Computed values

Compound & Space group & System & Method & Result \\
\hline
Pb₂Rh₃S₂ & R3̄m, #166 & - & r2SCAN+rVV10 & density of states within about 0.4 eV of the Fermi level 0.493 states/eV per atom \\
Al₄Ni₃Pt & C2/m, #12 & Pb replacing Pt (Pb_{Pt}), 1 out of 4 & PBE & density of states within about 0.4 eV of the Fermi level 0.355 states/eV per atom \\
Ni₃Co₃FePt & C2/m, #12 & - & PBE & density of states within about 0.4 eV of the Fermi level 1.051 states/eV per atom; spin polarisation near the Fermi level -58.85 %; largest spin moment on one atom 2.807 μB \\
ruthenium oxide & P4₂/mnm, #136 & - & AM05 & density of states within about 0.4 eV of the Fermi level 0.647 states/eV per atom \\